cubic Sc2O3, B_{Sc} center, at the 24d position, 6 × O at ⟨d⟩ = 2.12 Å by r²SCAN → number of unpaired electrons (q = +4) 0.0, number of unpaired electrons (q = +3) 1, number of unpaired electrons (q = +1) 1, number of unpaired electrons (q = 0) 0.0, number of unpaired electrons (q = -2) 0.0, μ_B in the PAW sphere at defect charge state q = +3 -0.01 Bohr magnetons
monolayer PtSe2 on a polar monolayer of α-In2Se3-type Ga2S3, 1×1 on 1×1 cells, the polar layer strained to fit, as the polar layer's dipole switches from away from PtSe2 to toward it by rev-vdW-DF2 with spin-orbit coupling (remark: not checked against measurements) → VBO change (PtSe2 edge minus polar-layer edge) -1.175 eV, shift in mean atomic-site electrostatic potential of PtSe2 with respect to that of the polar layer 1.070 V
bare TiN(100) surface, C atom (in C3H8N; bonded to 3 H and C) of the adsorbed product of the step Hf(NEtMe)4 → Hf(NEtMe)3* + NEtMe*, adsorption density 0.86 nm⁻² by r2SCAN ΔSCF on r2SCAN+rVV10 geometries (remark: not checked against measurements; the product may have lower forms; the hole is probably overscreened in this small cell) → core-level C 1s binding-energy shift (relative to C bonded to 3 H and C in gaseous Hf(NEtMe)4, after adding the adsorbate-free surface's work function) -1.53 eV, final-state (screening) part of the C 1s shift (relative to C bonded to 3 H and C in gaseous Hf(NEtMe)4, after adding the adsorbate-free surface's work function) -1.99 eV
amorphous SiBCN containing 8 atomic percent hydrogen (modeled as Si28B24N54C8H10), reaction Si-C + HBr → Si-Br + H-C of one molecule with one Si-C bond, at one 1.93 Å bond picked for a low transition state, with the attacked Si bonded to 3 N and 1 C, and the leaving C to 2 B and 2 Si at angles of 95°, 112° and 129° to the bond, before the molecule comes by r2SCAN+rVV10 (remark: the glass is a bond-switching model) → atoms-in-molecules (AIM) charge on the Si undergoing attack 2.89 e, Bader charge on the leaving C atom -2.44 e
IrSi (No. 62), free-standing 0.62 nm diameter [100] nanowire, 12 atoms per unit cell, composition Ir6Si6 by r²SCAN (remark: magnetic here, unlike the bulk, perhaps spuriously; functionals differ widely on its moments) → largest atomic moment, m_max 0.51 Bohr magnetons, minimum atomic magnetic moment m_min (negative when opposite to the largest moment) -0.01 Bohr magnetons, sum of local magnetic moments per 12-atom cell 1.03 Bohr magnetons
(100)-oriented HfF4 surface, reaction Hf* + F* + H(Me2amd)(g) → Hf(Me2amd)* + HF(g) (Me2amd = N,N'-dimethylacetamidinate) at a top Hf atom (originally bonded to 6 F), simulation cell with a 1.52 nm² cross-section parallel to the surface by rev-vdW-DF2//r2SCAN+rVV10 (remark: not checked against measurements) → energy change on ligand uptake -0.31 eV
the reaction Rh(Cp)* → Rh(cyclo[CCHCHCHCH])* + H* on Rh(211) by r2SCAN+rVV10//rev-vdW-DF2 (remark: this method puts whole depositions too far uphill; the slab's lower magnetic state isn't used) → energy change of the surface reaction, each species adsorbed on its own 0.11 eV
gas-phase dissociative electron attachment e⁻ + AlCl(NHtBu) → AlCl + NHtBu⁻ by CCSD(T)//ωB97X-D3(BJ) (remark: not checked against measurements) → thermochemical threshold Eth(0 K) 1.42 eV
Y replacing Al in the TiN(001) / a-Al2O3 / TiN(001) stack with 5.2 O atoms per nm² in excess, 3.6 Å from the electrode's outer plane at interface 1, in the amorphous Al2O3, at a site bonded to 1 N + 5 O, 8.6×10¹³ per cm² by HSE (remark: one site in one model; the defect moves or rebonds away from this site) → Bader charge transfer from defect to electrode, in electrons gained by the electrode -0.15, net atomic charge of Y from Bader analysis 2.32 e
gaseous CoCp(PH3), name: (cyclopentadienyl)(phosphine)cobalt by binary-encounter-Bethe (BEB) theory on Hartree-Fock orbitals with an ωB97M-V threshold (remark: not checked against measurements; Hartree-Fock's electronic state may differ from DFT's) → maximum total electron-impact ionization cross section 18.6 Å², electron energy at which the ionization cross section peaks 78 eV
Mg-doped wurtzite ZnS with Mg on 8.33% of cation sites, zero stress, one Zn44Mg4S48 special quasirandom structure (SQS) by r2SCAN+rVV10 (remark: not checked against measurements) → unit-cell parameter a 3.809 Å, lattice constant c 6.246 Å
surface reaction CHNH* → HCN* + H* on the Si-terminated MnP-type RhSi(011) surface (axes b < a < c) by harmonic transition-state theory on r2SCAN+rVV10//rev-vdW-DF2 (remark: the same calculation in rev-vdW-DF2 missed its lab check on barriers) → 200 °C forward rate constant, log10(k/s⁻¹) -1.4, 300 °C forward rate constant, log10(k/s⁻¹) 1.1, 400 °C forward rate constant, log10(k/s⁻¹) 2.9, log10 of the reverse rate constant in s⁻¹ at 300 °C, per site at unit coverages 5.0
a free-standing (011) film of 8 cation layers cut from polar orthorhombic (Pca21) HfO2, polar axis c, with 1 × (O added as a peroxide) on each face per 37 Å² cell by PBEsol on r2SCAN+rVV10 geometries (remark: not checked against measurements; includes the effect of the field from its faces' net charge; it may have no barrier to the lower form; only metastable) → surface excess energy per unit area relative to the parent crystal and gaseous O2 at 0 K, averaged over both sides 1.748 J/m2, energy with respect to the bulk monoclinic (P21/c) phase and isolated O2 at 0 K 566.4 meV per cation
isolated neutral Ge–Y atom pair, lowest electronic state found, relative to the separated-atom limit by scalar-relativistic LDA (remark: not checked against measurements) → interaction energy ΔE_int at 2.2 Å -2.297 eV
SiH3OC(CH3)(CHC(CH3)(O))(a) fragmentation to acac(a) + SiH3(a) on (111)-oriented NiSi2 with a terminating layer of Si, acac: acetylacetonate by harmonic transition-state theory on rev-vdW-DF2 (remark: this method missed its lab check on barriers) → log10 of the reverse rate constant in s⁻¹ at 300 °C, per site at unit coverages 3.7, log10 of the reaction probability per incident gas molecule at 300 °C 0.0
the reaction SiH4* + Cl* → SiH3* + HCl* on Cu(111) by r2SCAN+rVV10//rev-vdW-DF2 (remark: the same calculation in rev-vdW-DF2 missed its lab check) → activation energy relative to the separately adsorbed reactants 1.02 eV
one Y atom on free-standing graphene with a four-atom hole (one C and its three neighbours) by RPBE on r2SCAN+rVV10 geometries (remark: the same calculation in r2SCAN+rVV10 missed its lab check) → adsorption energy at the most stable site, relative to the isolated atom (positive = bound) 4.16 eV, saddle-point energy for passing through, measured from the free-atom limit -3.55 eV, most favourable site energy, adatom on the perfect sheet taken as zero -3.21 eV, energy at the through-sheet saddle point with respect to an adatom on the defect-free sheet -2.60 eV
amorphous InGaZnO4 of low density (4.75 g/cm³), O atom (neighbours Ga at 1.88 Å (which has 4 O), In at 2.03 Å (5 O), In at 2.11 Å (3 O); 3.15 Å from the defect) at an O vacancy (charge 0; the missing O was bonded to 1 In and 2 Ga; nearest metals In at 1.6 Å, Ga at 1.6 Å, Ga at 2.5 Å, Ga at 3.3 Å and Ga at 3.6 Å) by LAK on r2SCAN geometries (remark: such values missed their lab check; a learned potential made the glass; includes a lasting rearrangement of the glass) → ¹⁷O QCC (C_Q) 4.38 MHz, quadrupole asymmetry parameter η 0.40
ZrO2 in the polar orthorhombic Pca2₁ phase with Y on 12.5% of the cation sublattice, layered by filling adjacent cation planes ⊥ b in turn, and charge-compensating vacancies on 3.12% of O sites, Zr28Y4O62 cell at its equilibrium lattice parameters by r²SCAN (remark: not checked against measurements; the polar phase is strongly distorted) → bulk modulus K (VRH) 197 GPa, polycrystalline shear modulus in the Hill approximation 87 GPa
CH3N(CH2)CH2CHN(C)CH3(ads) → CH3N(C)CHCH2N(CH2)CH2(ads) + H(ads) on CoAl(110) with mixed Al/Co termination by optB88-vdW//rev-vdW-DF2 (remark: the same calculation in rev-vdW-DF2 missed its lab check) → ETS − EIS, with the adsorbed reactant as initial state 0.76 eV
a-SiO2 (4.1 OH/nm²), reaction O-H* + Ru(tmm)(CO)3 → O-Ru(CO)3(tmm·H)* (Ru(tmm)(CO)3 = tricarbonyl(trimethylenemethane)ruthenium) at a full inhibitor layer of butanoic acid (bound by nPrCOOH + OH* → C4H7O2* + H2O; 3.4 per nm²), less one molecule per cell,, 1.45 nm² supercell, gas pressure 10 Pa by transition-state theory on HSE06-D3(BJ)//r2SCAN+rVV10 (remark: not checked against measurements; an unconfirmed saddle; one patch of a glass that a learned potential made; the product can fall back, so it assumes a further step that takes 1 s; the slab has a lower form; with estimated vibrations) → log₁₀ of the net reaction rate per surface site (s⁻¹) at 150 °C, side reactions ignored -7.7, log₁₀ of the net reaction rate per surface site (s⁻¹) at 250 °C, side reactions ignored -9.0, log₁₀ of the net reaction rate per surface site (s⁻¹) at 350 °C, side reactions ignored -9.8
amorphous In-Ga-Zn-O (In:Ga:Zn = 1:3:2), Zn atom (bonded to 4 O at 1.91 to 2.14 Å), melt-quench model no. 5, without defects by r2SCAN with semicore states (remark: such values missed their lab check; a learned potential made the glass) → ⁶⁷Zn quadrupolar coupling constant C_Q 31.1 MHz
wurtzite CdS, N_{i} center by r2SCAN+rVV10 → Bader charge on N for defect charge state q = +1 -1.20 e, Bader charge on N for defect charge state q = 0 -1.17 e, Bader charge on N for defect charge state q = -1 -1.26 e
dissociative electron attachment to gas-phase TaOI2 yielding TaOI⁻ + I by ωB97M-V//ωB97X-D3(BJ) (remark: not checked against measurements; includes a large, rough spin-orbit shift) → thermochemical threshold Eth(0 K) 1.71 eV
isolated Cl adatom on single-layer WSe2 by transition-state theory on HSE06//r2SCAN+rVV10 (remark: the same calculation in r2SCAN+rVV10 missed its lab check on barriers; the prefactor is assumed, and may be tenfold off) → k_hop per path along the easiest direction (T = 25 °C) 8e+08 s⁻¹, k_hop per path along the easiest direction (T = 100 °C) 6.1e+09 s⁻¹, k_hop per path along the easiest direction (T = 250 °C) 6.6e+10 s⁻¹, k_hop per path along the easiest direction (T = 400 °C) 2.7e+11 s⁻¹
amorphous In-Ga-Zn-O (In:Ga:Zn = 2:2:1), 10 O atoms (those within 4 Å of the defect) at interstitial H (charge -1; as H on metal; nearest metals Ga at 1.8 Å, In at 2.0 Å, In at 2.7 Å, In at 3.0 Å and Ga at 3.0 Å) by r²SCAN (remark: not checked against measurements; a learned potential made the glass; usually not the lowest form at this charge; without the cell's charged background, about 0.2 eV higher per unit of positive charge) → average initial-state O 1s BE shift vs. the same atoms in the defect-free cell -0.16 eV
an O vacancy holding one H in amorphous In-Ga oxide (In:Ga = 1:5), charge -1, with H bonded to Ga at 1.58 Å, Ga at 2.08 Å, and 2.45 Å from the nearest O by r²SCAN (remark: a learned potential made the glass; this method's wavenumbers just missed their lab check) → highest harmonic vibrational frequency of H 1745 cm^-1, Bader net charge on hydrogen -0.45 e
HfPtAl (No. 190), after r2SCAN structural relaxation by r2SCAN + Boltzmann transport with a constant mean free path (remark: this method missed its lab check; so anisotropic that a polycrystal's value can lie far from the mean) → apparent carrier concentration from the magnitude of the mean Hall coefficient at 295 K 0.654 ×10²² cm⁻³, μH/λ at 295 K (mean free path λ in nm) 3.36 cm²/Vs
hexagonal La2O3, Li_{i} center, Δμi = 0 for all elements, relative to the elemental phases by rev-vdW-DF2 with HSE06 band edges (remark: a lower state may be missing; not checked against measurements) → defect formation energy E^f for a mid-gap Fermi level -0.05 eV, thermodynamically stable charge state at EF = E_VBM + Eg/2 1 e
fluorinated monoclinic HfO2(-111), with 18.3 F per nm², reaction Hf* + 4 F* + 2 PMe3(g) → Hf vacancy + HfF4(PMe3)2(g) at a top Hf atom (originally bonded to already come out onto the surface, 6.3 Å from its site, and has 6 F), in a rebuilt form of the surface, 1.31 nm² cell by rev-vdW-DF2//r2SCAN+rVV10 (remark: not checked against measurements; the surface has many rebuilt forms, and lower ones may exist; the surface is metastable, as it has a lower form) → overall ΔE per removed atom 0.74 eV
Al, Sb_{Al} center by GGA-PBEsol (remark: this method missed its lab check) → one third of the trace of the isotropic elastic dipole tensor, Tr(P)/3 (positive if the defect expands the lattice) 6.3 eV
V_O–N complex near the a-Al2O3/a-InGaZnO4 interface, 1.4 angstroms inside the Al2O3 (amorphous) from interface 2 by HSE (remark: one site in one model) → net spin polarization N↑ − N↓ in charge state +3 0.00 Bohr magnetons, distance from the N atom to its nearest bonded neighbor, O, in the +3 charge state 1.432 Å, intrinsic atomic orbital (IAO) partial charge of N in charge state +3 -0.20 e